orthorhombic bismuth indate (BiInO₃) (space group Pna2₁, orthorhombic), +1.5% biaxial strain in the (100) plane by DFT-r2SCAN -> onset of strong absorption (10 per μm) 3.599 eV, reflectance at 589 nm 17.74 %, refractive index at 589 nm 2.455, extinction coefficient at 589 nm 0.000, refractive index at 193 nm 1.986, extinction coefficient at 193 nm 1.475
orthorhombic BeCd₃Se₂Te₂ (space group Pmm2, orthorhombic), on the lattice of BeHg3Se2Te2 by DFT-HSE06 -> onset of strong absorption (10 per μm) 2.810 eV, reflectance at 589 nm 22.94 %, refractive index at 589 nm 2.829, extinction coefficient at 589 nm 0.154, refractive index at 193 nm 1.880, extinction coefficient at 193 nm 2.139
gamma-tellurium(IV) oxide (space group P2₁2₁2₁, orthorhombic), +2% uniaxial strain along [001] by DSH+SOC -> onset of strong absorption (10 per μm) 5.658 eV, reflectance at 589 nm 11.60 %, refractive index at 589 nm 2.033, extinction coefficient at 589 nm 0.000, refractive index at 193 nm 2.715, extinction coefficient at 193 nm 0.971 [expt.: unstrained TeO2 (phase not stated): refractive index 2.26 (at 633 nm, circularly polarised light)]
molybdic oxide-II, +3% shear strain between [100] and [010] by B1WC -> onset of strong absorption (10 per μm) 4.275 eV, reflectance at 589 nm 17.45 %, refractive index at 589 nm 2.435, extinction coefficient at 589 nm 0.000, refractive index at 193 nm 1.867, extinction coefficient at 193 nm 1.717 [expt.: unstrained MoO3 (Pnma): refractive index 2.3]
orthorhombic bismuth oxysulphide (Bi₂O₂S) (space group Pnnm, orthorhombic) by DFT-HSE06 -> onset of strong absorption (10 per μm) 2.680 eV, reflectance at 589 nm 31.73 %, refractive index at 589 nm 3.580, extinction coefficient at 589 nm 0.002, refractive index at 193 nm 1.754, extinction coefficient at 193 nm 2.619
cubic hafnium dioxide (HfO₂) (space group Pa3̄, cubic), on the lattice of PtO2 by M06-SX -> onset of strong absorption (10 per μm) 7.525 eV, reflectance at 589 nm 12.13 %, refractive index at 589 nm 2.069, extinction coefficient at 589 nm 0.000, refractive index at 193 nm 2.459, extinction coefficient at 193 nm 0.000 [expt.: unstrained HfO2 (phase not stated): refractive index 1.95 (infrared)]
hexagonal CuCNSe (space group P6₃mc, hexagonal) by SCAN+rVV10 -> onset of strong absorption (10 per μm) 3.396 eV, reflectance at 589 nm 17.81 %, refractive index at 589 nm 2.460, extinction coefficient at 589 nm 0.005, refractive index at 193 nm 1.764, extinction coefficient at 193 nm 0.728
2H-tungsten(IV) telluride, at 3 GPa by DFT (LDA) -> onset of strong absorption (10 per μm) 1.379 eV, reflectance at 589 nm 47.73 %, refractive index at 589 nm 4.923, extinction coefficient at 589 nm 1.610, refractive index at 193 nm 1.640, extinction coefficient at 193 nm 2.193
trigonal KAlSe₂O₈ (space group P3̄m1, trigonal), at 8 GPa by RS-DDH -> onset of strong absorption (10 per μm) 8.333 eV, reflectance at 589 nm 5.493 %, refractive index at 589 nm 1.612, extinction coefficient at 589 nm 0.000, refractive index at 193 nm 1.742, extinction coefficient at 193 nm 0.000
rhombohedral CsICl₆ (space group R3̄, rhombohedral), -3% biaxial strain in the (0001) plane by DFT-PBEsol -> onset of strong absorption (10 per μm) 2.403 eV, reflectance at 589 nm 25.80 %, refractive index at 589 nm 3.064, extinction coefficient at 589 nm 0.002, refractive index at 193 nm 1.402, extinction coefficient at 193 nm 0.000
double perovskite strontium aluminum tantalate (space group Fm3̄m, cubic), +1.5% biaxial strain in the (110) plane by DFT-r2SCAN -> onset of strong absorption (10 per μm) 4.816 eV, reflectance at 589 nm 12.65 %, refractive index at 589 nm 2.104, extinction coefficient at 589 nm 0.000, refractive index at 193 nm 1.670
tetragonal BaTi₂SnO₆ (space group P4/mmm, tetragonal) by DFT-HSE06 -> onset of strong absorption (10 per μm) 3.674 eV, reflectance at 589 nm 20.22 %, refractive index at 589 nm 2.634, extinction coefficient at 589 nm 0.000, refractive index at 193 nm 2.291, extinction coefficient at 193 nm 1.803
rhombohedral potassium hexafluororuthenate(V) (KRuF₆) (space group R3̄, rhombohedral) by DD-r2SCANH -> onset of strong absorption (10 per μm) 8.914 eV, reflectance at 589 nm 3.594 %, refractive index at 589 nm 1.468, extinction coefficient at 589 nm 0.000, refractive index at 193 nm 1.575, extinction coefficient at 193 nm 0.000
hexagonal molybdenum(IV) sulfide (MoS₂) (space group P6̄m2, hexagonal) by GW (G0W0 from r2SCAN) -> onset of strong absorption (10 per μm) 2.303 eV, reflectance at 589 nm 37.48 %, refractive index at 589 nm 4.155, refractive index at 193 nm 2.304, extinction coefficient at 193 nm 2.724 [expt.: MoS2 (molybdenite, P63/mmc): refractive index 4.7 (at 589.3 nm)]
monoclinic Pb₂BiNbO₆ (space group C2/m, monoclinic) by DFT-HSE06 -> onset of strong absorption (10 per μm) 3.814 eV, reflectance at 589 nm 18.83 %, refractive index at 589 nm 2.533, extinction coefficient at 589 nm 0.000, refractive index at 193 nm 2.311, extinction coefficient at 193 nm 1.648
orthorhombic LiAgAl₂Sn₂Se₈ (space group Imm2, orthorhombic), +1% uniaxial strain along [001] by DFT-HSE06 -> onset of strong absorption (10 per μm) 2.811 eV, reflectance at 589 nm 24.18 %, refractive index at 589 nm 2.877, extinction coefficient at 589 nm 0.384, refractive index at 193 nm 2.274, extinction coefficient at 193 nm 2.390
tetragonal Ca₂AgCuS₂F₂ (space group P4̄m2, tetragonal), on the lattice of Sr2AgCuS2F2 by DFT-PBEsol -> onset of strong absorption (10 per μm) 2.983 eV, reflectance at 589 nm 21.06 %, refractive index at 589 nm 2.667, extinction coefficient at 589 nm 0.261, refractive index at 193 nm 2.031, extinction coefficient at 193 nm 1.502
Hg4Se3S (space group Cc) by HSE06+D3(BJ) -> onset of strong absorption (10 per μm) 2.819 eV, refractive index at 589 nm 3.178, extinction coefficient at 589 nm 0.012, refractive index at 193 nm 1.504, extinction coefficient at 193 nm 2.104
orthorhombic discandium trisulfide (Sc₂S₃) (space group Fddd, orthorhombic) by DFT-r2SCAN -> onset of strong absorption (10 per μm) 2.531 eV, reflectance at 589 nm 28.18 %, refractive index at 589 nm 3.263, extinction coefficient at 589 nm 0.036, refractive index at 193 nm 1.767
rhombohedral PbSrAsBr (space group R3m, rhombohedral), on the lattice of PbSrPBr by DFT-HSE06 -> onset of strong absorption (10 per μm) 2.601 eV, reflectance at 589 nm 27.05 %, refractive index at 589 nm 3.166, extinction coefficient at 589 nm 0.054, refractive index at 193 nm 1.327, extinction coefficient at 193 nm 2.006
KAlSiO4 (space group I-4), -1% biaxial strain in the (001) plane by mBEEF -> onset of strong absorption (10 per μm) 7.393 eV, reflectance at 589 nm 4.059 %, refractive index at 589 nm 1.505, extinction coefficient at 589 nm 0.000, refractive index at 193 nm 1.678, extinction coefficient at 193 nm 0.004 [expt.: unstrained KAlSiO4 (kaliophilite): refractive index 1.532 (at 589 nm)]
orthorhombic Ca₂SiSe₄ (space group Cmmm, orthorhombic) by DFT-HSE06 -> onset of strong absorption (10 per μm) 3.025 eV, reflectance at 589 nm 19.75 %, refractive index at 589 nm 2.589, extinction coefficient at 589 nm 0.154, refractive index at 193 nm 2.320, extinction coefficient at 193 nm 2.227